At the HSE06-D3(BJ)//r2SCAN+rVV10 level, the ligand transfer F* + SiHCl(CH3)2 → Cl* + SiHF(CH3)2, which hands Cl to a top Al atom (originally bonded to 2 O and 2 F) on non-crystalline Al<sub>2</sub>O<sub>3</sub> with 7.2 F atoms per square nanometre (surface area of 1.11 nm² per cell) (remark: not checked against measurements; one patch of a glass that a learned potential made; the surface is metastable, as it has a lower form) shows an energy of the lowest-energy bound state located relative to the separated reactants of -1.33 eV and a reaction energy from the most strongly bound state found to the separated products of 1.16 eV. At the RPBE//r2SCAN+rVV10 level, the ligand transfer F* + HI → I* + HF, which hands I to a top Al atom (originally bonded to 5 F) on α-AlF<sub>3</sub>(01-12), five-coordinated site (surface area of 1.92 nm² per cell) (remark: not checked against measurements) shows an energy of the lowest-energy bound state located relative to the separated reactants of -0.28 eV and a reaction energy from the most strongly bound state found to the separated products of 1.05 eV.